Simulation summary

RbBaAs (P63/mmc) / DFT-r2SCAN / atomic volume: 34.8 Å3/atom